Calculated properties

| Formula | Case | Theory | Remark | Ground-state QTAIM charge of Mo [e] | Final-state Bader charge of Mo, including the core-hole charge [e] |
|---|---|---|---|---|---|
| clean Mo(110) | surface Mo atom (bonded to 10 Mo, and to Si of the adsorbate; level with the adsorbate-free surface's top heavy atom) beside reacted SiF4 (split into F3Si (on Mo) and F (on Mo)), coverage 0.89 per nm² | r2SCAN on r2SCAN+rVV10 geometries | other products may be lower | 0.02 | -0.47 |